Relaxed structures from a DFT study of these cases:
- an O vacancy with added 2 H near the interface of amorphous HfO2 on amorphous InGaZn4O7
- an O vacancy near the interface of amorphous HfO2 on amorphous InGaZn4O7

They can include metastable forms and reference structures, such as a clean host or a free molecule. Learned potentials proposed many of the starting structures, and made any amorphous part.

A periodic cell (Ga11Hf40In11O156Zn44, charge +2), relaxed in r2SCAN:
262
Lattice="11 0 0 0 11 0 0 0 26.5684" pbc="T T T"
O 4.421 8.581 0.177
O 10.973 7.089 0.534
O 2.984 6.457 0.656
O 9.748 9.472 0.847
In 1.467 2.493 0.854
O 6.795 8.956 0.94
Zn 7.35 7.092 1.113
Zn 0.193 10.759 1.051
O 6.186 5.532 1.3
Zn 5.896 1.784 1.463
O 1.297 4.462 1.494
Zn 2.878 8.345 1.457
O 1.888 9.944 1.51
O 5.167 10.969 1.515
In 8.021 10.504 1.572
O 10.864 1.552 2.022
Zn 4.444 5.999 1.982
Zn 3.332 0.053 2.194
Zn 10.195 7.908 2.167
O 7.819 1.445 2.251
O 2.626 1.855 2.495
Zn 5.544 9.157 2.517
O 5.397 3.241 2.598
O 8.909 4.135 2.661
Zn 6.933 4.36 2.688
Ga 9.305 2.368 2.75
O 8.444 7.257 2.779
O 4.265 7.797 2.911
Zn 1.464 5.173 3.242
O 3.449 5.423 3.611
O 7.041 9.984 3.593
Zn 0.978 1.851 3.726
O 0.119 6.543 3.653
In 3.729 3.214 3.758
O 10.228 9.207 3.934
In 9.069 5.708 4.114
O 3.993 10.588 4.052
Zn 8.204 8.675 4.384
Zn 5.785 0.217 4.466
O 9.935 1.916 4.506
O 1.711 3.529 4.471
O 7.107 4.901 4.61
Ga 3.567 7.074 4.584
O 2.17 8.415 4.571
Zn 10.088 10.982 4.716
Ga 0.39 7.992 4.782
O 1.254 0.34 5.116
O 5.032 2.071 5.066
Ga 2.714 10.079 5.201
Zn 6.368 3.387 5.468
O 8.263 7.236 5.665
O 10.038 4.995 5.892
O 4.933 7.318 5.865
Zn 1.056 4.691 5.958
Zn 9.53 3.093 6.102
Zn 6.576 6.178 6.06
O 8.851 10.516 6.136
O 2.325 6.161 6.184
O 5.952 10.862 6.484
O 0.064 8.001 6.598
Ga 1.165 1.381 6.668
Zn 4.645 1.375 6.815
O 7.73 2.481 6.781
O 5.363 4.533 6.85
Zn 5.25 8.995 6.888
O 3.218 9.541 6.945
Ga 7.632 0.57 7.001
O 0.407 3.009 6.962
Zn 3.966 5.769 7.191
In 9.431 6.612 7.337
Zn 10.104 9.619 7.329
O 2.83 1.178 7.454
Zn 1.931 7.742 7.541
O 0.152 0.263 7.745
O 7.572 5.633 8.013
In 6.545 3.751 8.444
O 6.186 8.425 8.536
Ga 2.584 10.515 8.539
O 5.161 2.122 8.576
O 3.47 6.963 8.687
O 9.276 8.462 8.713
O 7.641 0.359 8.827
Zn 0.454 3.913 8.761
O 10.623 5.665 8.793
O 1.48 9.081 8.982
O 2.341 4.11 9.142
Zn 3.238 2.433 9.209
Ga 0.149 0.979 9.451
Zn 5.675 0.611 9.632
In 6.699 6.59 9.662
Zn 4.451 8.39 9.716
O 4.107 10.336 9.748
O 10.406 2.598 9.784
O 1.952 0.877 9.867
In 7.622 9.458 9.89
O 5.284 5.034 10.06
In 10.791 8.924 10.214
In 3.185 5.612 10.306
O 10.104 10.893 10.432
Zn 8.176 1.457 10.51
O 7.294 3.231 10.474
Ga 10.222 5.981 10.536
O 8.379 6.209 10.935
O 6.13 8.157 11.069
O 6.752 0.089 11.163
O 3.946 2.228 11.157
O 0.441 7.207 11.179
Zn 5.495 3.486 11.358
O 3.662 7.412 11.461
O 8.922 8.931 11.49
In 3.236 0.216 11.569
Zn 10.627 2.678 11.726
Zn 8.339 4.394 11.707
O 10.412 4.617 11.772
Zn 2.494 2.942 12.229
O 2.372 4.887 12.171
Zn 1.995 8.074 12.181
O 1.698 9.973 12.155
Zn 9.483 10.655 12.29
O 9.04 1.607 12.362
Zn 8.23 7.548 12.631
Ga 5.134 7.685 12.57
O 0.954 1.947 12.884
Zn 6.372 10.953 13.042
Zn 0.622 5.543 13.107
O 5.138 4.024 13.2
O 4.412 0.365 13.384
O 6.527 6.837 13.457
O 8.204 4.205 13.627
Zn 3.454 4.885 13.807
O 1.538 7.205 13.827
O 10.214 9.92 13.915
Zn 1.113 10.696 13.856
O 6.702 1.722 13.981
Ga 8.41 2.379 13.974
O 9.48 6.78 13.971
O 7.25 9.46 13.972
Zn 6.45 4.985 14.203
O 4.444 8.161 14.247
O 2.919 2.891 14.264
Zn 10.854 8.08 14.378
Hf 4.85 2.278 14.647
O 10.978 4.427 14.667
Hf 0.918 2.599 14.924
O 2.388 9.677 15.137
Zn 4.243 10.289 15.069
O 9.734 1.919 15.199
Hf 9.261 5.297 15.335
Hf 8.668 10.102 15.339
Hf 6.353 7.859 15.426
O 1.055 0.735 15.52
O 2.974 5.616 15.474
Hf 2.706 7.651 15.598
O 7.105 5.923 15.834
O 5.092 3.864 15.956
O 4.724 1.069 16.198
O 8.19 3.747 16.209
O 0.71 7.832 16.2
O 8.289 8.319 16.16
O 5.755 9.639 16.246
O 7.717 0.546 16.369
O 10.235 9.871 16.555
O 1.762 3.184 16.721
O 4.849 7.167 16.741
Hf 1.287 10.255 16.939
Hf 3.3 4.459 17.115
Hf 8.892 2.063 17.183
O 9.774 5.995 17.168
Hf 6.651 4.527 17.431
Hf 10.105 7.978 17.474
O 2.725 8.776 17.456
Hf 5.963 0.176 17.569
O 2.016 0.668 18.083
O 10.278 3.474 18.08
O 10.27 0.941 18.221
O 2.865 6.082 18.246
O 7.293 2.749 18.277
Hf 0.942 2.243 18.519
O 4.878 4.223 18.457
Hf 4.137 7.817 18.471
O 0.223 9.38 18.689
O 7.634 5.677 18.757
O 4.941 9.799 18.79
O 7.591 0.252 18.905
O 8.707 8.588 18.864
O 5.151 1.46 19.174
O 2.352 3.714 19.164
Hf 9.544 5.055 19.201
O 0.339 6.85 19.341
Hf 9.409 10.515 19.541
O 5.664 7.339 19.819
Hf 4.225 3.16 20.098
Hf 1.841 5.57 20.084
Hf 7.254 1.91 20.307
Hf 7.675 7.662 20.312
O 8.68 3.561 20.358
O 2.899 7.518 20.393
Hf 1.086 8.688 20.352
Hf 4.403 10.882 20.415
O 0.685 1.939 20.518
O 2.452 10.213 20.46
O 10.982 4.618 20.705
O 9.04 1.05 20.805
O 9.009 6.356 20.913
O 3.386 1.564 21.133
O 5.944 3.361 21.077
O 3.593 4.938 21.145
O 10.951 10.294 21.053
O 8.437 9.44 21.223
O 6.187 0.443 21.358
Hf 10.059 2.668 21.563
Hf 4.751 7.336 21.679
Hf 1.639 0.605 21.813
O 4.716 9.405 21.816
O 10.982 7.962 22.061
O 6.726 7.986 22.175
O 1.455 5.961 22.253
Hf 10.247 5.858 22.468
O 7.887 2.468 22.63
O 5.786 5.836 22.617
Hf 9.875 9.823 22.809
Hf 6.517 10.052 22.77
O 10.897 1.117 22.916
O 1.807 3.3 22.992
Hf 6.601 4.02 22.955
O 1.771 9.675 22.97
Hf 3.041 4.709 23.142
O 10.34 3.904 23.173
O 3.571 7.221 23.319
O 8.308 5.455 23.424
Hf 1.54 7.689 23.491
O 8.278 10.844 23.512
O 4.675 3.454 23.615
O 2.375 0.99 23.762
O 8.844 8.237 23.779
Hf 7.134 7.041 24.099
O 5.746 0.528 24.183
Hf 0.61 2.435 24.464
O 10.961 6.669 24.46
O 5.989 8.819 24.515
Hf 7.802 1.465 24.65
O 10.851 9.589 24.662
Hf 4.086 1.875 24.853
O 7.235 3.537 24.945
Zn 9.196 4.09 24.892
O 2.478 5.674 24.86
Hf 1.885 10.411 24.983
O 9.593 2.044 25.063
O 5.612 6.062 25.23
O 2.202 8.397 25.286
Hf 3.949 7.153 25.474
O 2.449 2.869 25.616
Hf 9.867 8.072 25.636
O 3.697 0.001 25.739
O 0.036 4.056 25.732
O 8.196 6.989 25.91
O 0.848 0.841 26.035
Hf 5.572 10.146 26.089
O 7.325 0.315 26.272
Zn 5.951 4.368 26.253
O 5.186 2.553 26.355
Hf 1.124 5.611 26.419

A periodic cell (Ga11Hf40In11O156Zn44, charge -2), relaxed in r2SCAN:
262
Lattice="11 0 0 0 11 0 0 0 26.5684" pbc="T T T"
O 4.385 8.594 0.081
O 10.923 7.087 0.525
O 2.948 6.438 0.633
In 1.464 2.495 0.867
O 6.745 8.96 0.92
O 9.703 9.465 0.854
Zn 7.319 7.101 1.116
Zn 0.116 10.782 1.068
O 6.16 5.538 1.29
O 1.887 9.969 1.253
Zn 2.877 8.353 1.441
Zn 5.863 1.786 1.463
O 1.258 4.465 1.458
O 5.154 10.966 1.491
In 7.98 10.488 1.601
O 10.831 1.557 2.009
Zn 4.41 5.968 1.979
Zn 3.306 0.035 2.132
Zn 10.145 7.889 2.18
O 7.764 1.439 2.271
O 2.604 1.819 2.485
O 5.33 3.263 2.545
Zn 5.519 9.131 2.546
O 8.87 4.116 2.637
Zn 6.889 4.343 2.695
Ga 9.265 2.351 2.77
O 8.393 7.239 2.768
O 4.213 7.777 2.835
Zn 1.428 5.158 3.219
O 3.415 5.397 3.59
O 0.077 6.511 3.613
O 7.032 9.949 3.583
Zn 0.946 1.814 3.733
In 3.707 3.192 3.777
O 10.235 9.165 3.888
O 3.982 10.528 3.972
In 9.019 5.684 4.114
Zn 5.773 0.232 4.402
O 1.666 3.517 4.409
O 9.919 1.86 4.5
O 2.165 8.335 4.512
Zn 8.192 8.671 4.462
O 7.067 4.853 4.607
Ga 3.579 7.005 4.609
Zn 10.106 10.923 4.728
Ga 0.379 7.946 4.754
O 5.021 2.035 5.036
O 1.253 0.269 5.087
Ga 2.725 9.999 5.154
Zn 6.378 3.331 5.498
O 5.055 7.369 5.644
O 8.267 7.17 5.659
O 10.044 4.939 5.849
Zn 1.037 4.665 5.908
Zn 9.556 3.042 6.113
Zn 6.514 6.12 6.094
O 8.889 10.355 6.131
O 2.394 6.07 6.234
O 5.991 10.821 6.395
O 0.099 7.915 6.568
Ga 1.183 1.311 6.654
Zn 5.361 8.955 6.699
Zn 4.67 1.301 6.796
O 7.768 2.378 6.756
O 0.457 2.962 6.918
O 5.362 4.482 6.884
O 3.262 9.428 6.864
Ga 7.676 0.464 6.96
In 9.472 6.543 7.319
O 2.849 1.078 7.416
Zn 10.206 9.537 7.379
Zn 3.692 5.226 7.465
Zn 1.99 7.633 7.538
O 0.137 0.248 7.748
O 7.666 5.472 7.962
O 6.374 8.267 8.274
In 6.614 3.597 8.413
O 5.216 1.996 8.543
Ga 2.669 10.411 8.47
Zn 0.666 3.857 8.7
O 10.713 5.547 8.736
O 7.675 0.225 8.791
O 3.485 6.832 8.821
O 9.415 8.363 8.768
O 2.631 4.073 8.906
O 1.488 9.024 8.887
Zn 3.318 2.269 9.284
Zn 4.654 8.288 9.328
Ga 0.303 0.877 9.488
O 4.259 10.185 9.509
In 6.742 6.402 9.576
Zn 5.744 0.523 9.657
O 10.756 2.563 9.828
In 7.684 9.292 9.781
O 2.101 0.682 9.896
O 5.357 4.853 10.068
In 10.936 8.913 10.329
Zn 8.26 1.314 10.45
O 7.379 3.078 10.442
In 3.302 5.456 10.436
O 10.112 10.875 10.423
Ga 10.278 5.881 10.462
O 6.066 7.991 10.79
O 8.426 6.104 10.892
O 4.109 2.008 11.133
O 0.517 7.069 11.123
O 6.859 10.964 11.186
Zn 5.575 3.317 11.377
O 8.915 8.852 11.503
Zn 8.42 4.242 11.622
In 3.501 10.619 11.588
O 10.416 4.519 11.733
Zn 10.787 2.593 11.768
O 1.549 9.722 11.967
O 2.272 4.547 12.114
O 3.728 6.794 12.136
Zn 2.08 7.873 12.147
Zn 9.317 10.614 12.239
O 9.103 1.612 12.327
Zn 2.71 2.608 12.297
Ga 5.052 8.156 12.425
Zn 8.213 7.383 12.517
O 1.038 1.75 12.979
Zn 0.596 5.431 13.039
Zn 6.211 10.913 13.016
O 5.171 4.02 13.206
O 6.425 7.151 13.394
O 4.299 0.511 13.463
Zn 3.547 5.17 13.539
O 8.21 4.179 13.575
Zn 1.004 10.809 13.629
O 1.355 7.138 13.799
O 6.649 1.712 13.899
Ga 8.354 2.351 13.887
Zn 6.489 5.191 13.902
O 9.485 6.716 13.88
O 10.153 10.003 13.888
O 3.02 2.912 14.296
Zn 10.705 8.15 14.288
O 7.059 9.686 14.31
O 10.952 4.282 14.634
Hf 4.902 2.286 14.726
O 4.424 8.333 14.778
O 2.12 9.784 14.936
Hf 1.153 2.674 14.964
Zn 4.051 10.294 14.978
O 9.351 1.587 15.23
Hf 9.274 5.282 15.296
O 3.091 5.741 15.385
Hf 2.526 7.714 15.428
Hf 8.688 10.385 15.363
Hf 6.456 7.9 15.472
O 7.242 5.948 15.579
O 0.925 0.905 15.671
O 5.116 3.809 16.055
O 8.404 8.404 16.089
O 4.732 0.812 16.161
O 8.189 3.811 16.248
O 0.597 7.996 16.161
O 7.521 0.53 16.561
O 10.174 10.041 16.64
O 1.894 3.326 16.759
Hf 1.24 10.292 16.879
O 5.348 6.602 16.996
O 5.823 9.159 16.988
Hf 3.402 4.675 17.121
O 9.784 6.061 17.094
Hf 8.741 2.116 17.242
O 2.858 8.805 17.209
Hf 6.611 4.769 17.369
Hf 10.017 8.066 17.435
Hf 5.858 0.116 17.719
O 1.946 0.685 18.103
O 10.278 3.551 18.051
Hf 4.454 7.968 18.176
O 10.162 1.064 18.308
O 2.948 6.263 18.29
O 7.249 2.91 18.352
Hf 0.93 2.311 18.488
O 4.896 4.311 18.509
O 7.687 5.864 18.747
O 0.262 9.399 18.661
O 8.693 8.691 18.901
O 7.506 0.328 19.028
O 4.739 9.899 18.996
O 5.088 1.512 19.227
O 2.326 3.818 19.183
Hf 9.585 5.141 19.173
O 0.259 6.829 19.303
Hf 9.363 10.617 19.574
O 5.607 7.428 19.817
Hf 4.19 3.245 20.081
Hf 1.826 5.678 20.077
Hf 7.643 7.68 20.282
Hf 7.222 2.021 20.352
O 8.671 3.662 20.38
Hf 1.057 8.784 20.372
O 0.663 2 20.495
O 2.734 7.573 20.614
O 2.39 10.313 20.584
Hf 4.35 10.986 20.584
O 10.966 4.669 20.709
O 9.005 1.146 20.848
O 8.983 6.415 20.933
O 5.888 3.445 21.105
O 10.883 10.359 21.061
O 3.336 1.683 21.207
O 3.549 4.993 21.184
O 8.357 9.522 21.277
O 6.166 0.523 21.428
Hf 10.057 2.76 21.542
Hf 4.677 7.385 21.664
Hf 1.582 0.722 21.868
O 4.7 9.45 21.903
O 10.959 7.996 22.039
O 6.7 7.99 22.139
O 1.389 5.933 22.3
Hf 10.2 5.908 22.485
O 7.805 2.536 22.644
O 5.736 5.889 22.605
Hf 6.602 10.04 22.711
O 10.827 1.163 22.931
O 1.702 3.219 22.936
Hf 9.889 9.87 22.853
Hf 6.523 4.077 22.986
O 1.629 9.725 23.039
Hf 2.918 4.653 23.127
O 10.28 3.955 23.177
O 8.256 5.487 23.436
O 3.561 7.281 23.357
Hf 1.534 7.71 23.453
O 8.286 10.897 23.542
O 4.601 3.481 23.622
O 2.329 0.979 23.82
O 8.834 8.26 23.758
Hf 7.096 7.083 24.089
O 5.726 0.594 24.209
O 10.933 6.72 24.44
Hf 0.527 2.44 24.503
O 6.081 8.898 24.486
Hf 7.731 1.496 24.658
O 10.759 9.677 24.745
O 2.43 5.651 24.831
Hf 4.053 1.876 24.852
Zn 9.131 4.131 24.886
O 7.179 3.573 24.97
O 9.528 2.091 25.083
Hf 1.839 10.405 25.079
O 5.588 6.087 25.215
O 2.112 8.364 25.287
Hf 3.892 7.119 25.467
O 2.392 2.905 25.595
Hf 9.833 8.096 25.644
O 3.679 0.018 25.746
O 10.971 4.103 25.705
O 8.159 7.016 25.898
O 0.785 0.887 26.043
Hf 5.565 10.167 26.069
O 7.314 0.338 26.286
Zn 5.911 4.381 26.28
O 5.128 2.571 26.357
Hf 1.082 5.625 26.402

A periodic cell (Ga11H2Hf40In11O156Zn44, charge +4), relaxed in r2SCAN:
264
Lattice="11 0 0 0 11 0 0 0 26.5684" pbc="T T T"
O 4.418 8.572 0.212
O 10.985 7.086 0.537
O 2.992 6.444 0.652
O 9.749 9.463 0.84
In 1.469 2.475 0.875
O 6.789 8.953 0.955
Zn 0.203 10.743 1.046
Zn 7.341 7.085 1.093
O 6.175 5.531 1.286
Zn 5.879 1.787 1.489
O 1.302 4.446 1.508
Zn 2.854 8.325 1.454
O 5.154 10.967 1.543
O 1.87 9.92 1.57
In 8.025 10.5 1.555
O 10.857 1.532 2.019
Zn 4.431 5.973 1.981
Zn 3.319 0.028 2.231
O 7.803 1.434 2.235
Zn 10.195 7.9 2.162
O 2.608 1.829 2.524
Zn 5.541 9.136 2.523
O 5.376 3.252 2.611
O 8.9 4.122 2.618
Ga 9.295 2.358 2.715
Zn 6.926 4.354 2.658
O 8.439 7.234 2.758
O 4.256 7.784 2.908
Zn 1.446 5.148 3.262
O 3.427 5.411 3.62
O 7.029 9.971 3.604
Zn 0.955 1.829 3.745
O 0.099 6.514 3.66
In 3.706 3.203 3.763
O 10.203 9.17 3.938
In 9.069 5.673 4.079
O 3.972 10.563 4.096
Zn 8.177 8.618 4.327
Zn 5.774 0.189 4.474
O 9.905 1.899 4.478
O 1.692 3.502 4.498
O 7.113 4.872 4.589
Ga 3.554 7.074 4.552
O 2.139 8.381 4.587
Zn 10.048 10.962 4.65
Ga 0.362 7.956 4.794
O 5.024 2.037 5.045
O 1.191 0.291 5.144
Ga 2.668 10.05 5.21
Zn 6.346 3.365 5.423
O 8.243 7.209 5.644
O 10.015 4.945 5.875
O 4.9 7.301 5.854
Zn 1.024 4.633 5.984
Zn 6.549 6.164 5.998
Zn 9.481 3.053 6.064
O 8.854 10.565 6.126
O 2.262 6.121 6.212
O 5.935 10.855 6.537
O 0.019 7.967 6.619
Ga 1.094 1.296 6.709
Zn 4.574 1.352 6.767
O 7.689 2.476 6.79
O 5.34 4.526 6.799
Zn 5.217 8.982 6.859
Ga 7.623 0.577 7.003
O 0.321 2.917 6.985
O 3.176 9.496 6.953
Zn 3.944 5.759 7.135
In 9.401 6.535 7.292
Zn 10.027 9.577 7.263
O 2.784 1.133 7.45
Zn 1.91 7.691 7.536
O 0.185 0.124 7.859
O 7.552 5.607 7.996
In 6.501 3.751 8.396
O 5.116 2.129 8.521
O 6.134 8.402 8.512
Ga 2.56 10.456 8.537
O 3.443 6.895 8.676
O 9.162 8.453 8.68
O 7.753 0.337 8.841
Zn 0.339 3.767 8.778
O 10.59 5.572 8.762
O 1.529 8.975 9.07
Zn 3.219 2.428 9.18
O 2.204 4.027 9.223
Zn 5.673 0.601 9.477
Ga 0.205 0.861 9.549
In 6.664 6.567 9.617
Zn 4.386 8.336 9.682
O 4.129 10.303 9.712
O 10.282 2.393 9.839
O 2.031 0.859 9.892
In 7.489 9.441 9.883
O 5.235 5.036 10.019
In 10.682 8.759 10.073
In 3.126 5.56 10.284
Zn 8.123 1.534 10.469
O 7.235 3.269 10.454
Ga 10.233 5.854 10.504
O 10.727 10.681 10.844
O 8.385 6.166 10.882
O 6.093 8.123 11.036
O 6.641 0.164 11.081
O 3.932 2.322 11.172
O 0.344 7.165 11.196
Zn 5.458 3.571 11.374
O 3.644 7.388 11.442
In 3.419 0.285 11.512
O 8.791 8.987 11.509
H 1.076 10.335 11.619
Zn 8.32 4.34 11.691
Zn 10.601 2.592 11.784
O 10.382 4.522 11.757
Zn 1.952 7.992 12.105
Zn 2.43 2.966 12.236
O 2.262 4.911 12.163
O 1.833 10.019 12.209
Zn 9.472 10.685 12.338
O 8.947 1.602 12.364
Zn 8.382 7.334 12.523
Ga 5.125 7.662 12.55
Zn 6.298 0.37 12.937
O 0.943 1.883 12.936
H 7.686 9.458 12.922
O 5.075 4.182 13.197
Zn 0.487 5.584 13.155
O 4.365 0.434 13.396
O 6.62 6.987 13.463
O 8.216 4.27 13.618
O 7.435 9.972 13.714
Zn 3.356 4.987 13.775
O 1.566 7.252 13.8
O 9.626 6.713 13.887
O 10.304 9.915 13.921
O 6.64 1.959 14.006
Ga 8.406 2.45 14.03
Zn 1.13 10.773 13.973
Zn 6.47 5.053 14.136
O 4.442 8.137 14.227
O 2.869 2.971 14.267
Zn 10.887 8.09 14.446
Hf 4.783 2.393 14.706
O 10.915 4.433 14.729
Hf 0.903 2.653 14.966
Zn 4.218 10.339 15.07
O 9.74 1.882 15.183
O 2.359 9.716 15.18
Hf 9.229 5.365 15.409
Hf 8.811 10.093 15.407
O 2.975 5.648 15.492
Hf 6.245 7.81 15.475
O 1.067 0.811 15.63
Hf 2.683 7.667 15.615
O 7.067 5.886 15.835
O 8.18 8.315 15.836
O 5.047 3.904 16
O 5.765 9.671 16.14
O 4.729 1.094 16.188
O 8.229 3.733 16.187
O 0.732 7.567 16.19
O 7.752 0.523 16.34
O 10.348 9.682 16.582
O 1.738 3.256 16.753
O 4.807 7.179 16.791
Hf 1.333 10.382 17.069
Hf 8.92 2.044 17.191
Hf 3.276 4.521 17.156
O 9.736 5.975 17.275
Hf 6.628 4.496 17.433
Hf 5.988 0.186 17.539
O 2.685 8.812 17.479
Hf 10.427 7.839 17.707
O 10.382 0.884 18.11
O 10.235 3.431 18.136
O 2.138 0.776 18.16
O 7.32 2.75 18.27
O 2.844 6.127 18.287
O 4.87 4.246 18.473
Hf 4.101 7.854 18.528
Hf 0.955 2.297 18.552
O 8.757 8.546 18.728
O 4.949 9.831 18.741
O 7.553 5.656 18.768
O 0.32 9.46 18.789
O 7.645 0.253 18.852
O 5.204 1.478 19.165
O 2.353 3.759 19.193
Hf 9.424 4.981 19.261
O 0.434 6.979 19.357
Hf 9.459 10.488 19.521
O 5.671 7.405 19.813
Hf 4.242 3.187 20.115
Hf 1.85 5.584 20.137
Hf 7.252 1.88 20.303
Hf 7.705 7.707 20.255
O 8.626 3.556 20.421
O 2.943 7.55 20.432
Hf 4.422 10.918 20.388
O 0.685 1.981 20.537
Hf 1.159 8.757 20.483
O 2.486 10.277 20.461
O 9.067 1.056 20.746
O 10.963 4.675 20.682
O 9.004 6.376 20.888
O 3.416 1.593 21.131
O 5.957 3.346 21.094
O 8.595 9.377 21.107
O 10.989 10.352 21.105
O 3.61 4.952 21.16
O 6.21 0.422 21.343
Hf 10.048 2.654 21.605
Hf 4.79 7.366 21.691
Hf 1.657 0.655 21.828
O 4.681 9.439 21.82
O 10.995 7.96 22.09
O 6.754 8.069 22.162
O 1.463 5.96 22.258
Hf 10.232 5.886 22.486
O 7.905 2.443 22.642
O 5.855 5.862 22.591
Hf 9.864 9.804 22.806
O 10.903 1.157 22.929
O 1.806 9.648 22.933
Hf 6.386 10.097 22.853
O 1.827 3.302 23.005
Hf 6.621 4.021 22.959
O 10.352 3.923 23.176
Hf 3.056 4.719 23.161
O 3.595 7.2 23.317
O 8.32 5.451 23.429
Hf 1.559 7.671 23.523
O 8.234 10.808 23.464
O 4.692 3.477 23.635
O 2.391 0.991 23.764
O 8.871 8.207 23.76
Hf 7.143 7.056 24.071
O 5.708 0.546 24.197
Hf 0.617 2.454 24.484
O 10.968 6.66 24.471
O 5.929 8.802 24.541
Hf 7.828 1.451 24.645
O 10.867 9.581 24.647
Hf 4.08 1.899 24.882
O 7.25 3.516 24.943
Zn 9.2 4.094 24.907
O 2.472 5.698 24.86
Hf 1.891 10.414 24.965
O 9.604 2.03 25.07
O 5.627 6.05 25.205
O 2.235 8.413 25.29
Hf 3.978 7.156 25.479
O 2.443 2.889 25.636
Hf 9.876 8.067 25.639
O 0.027 4.057 25.743
O 3.684 0.015 25.764
O 8.192 7.007 25.896
O 0.862 0.834 26.036
Hf 5.545 10.146 26.137
O 7.322 0.285 26.248
Zn 5.961 4.367 26.241
O 5.19 2.557 26.375
Hf 1.133 5.6 26.435
